free-standing HfO₂ slab (parent phase: polar orthorhombic Pca21, orientation: (001), cation layers: 6), c-axis polarization, 1×2 cell (52 Å²) containing 1 O vacancy and 1 Ca in place of Hf, the dopants in the outermost cation plane on the P− side, with 2 OH⁻ adsorbed on P+ and 2 H⁺ on P− / r²SCAN on r²SCAN+rVV10 geometries (remark: not checked against measurements) / solution energy (taking up rock-salt CaO and giving off monoclinic HfO2): -0.952 eV per Ca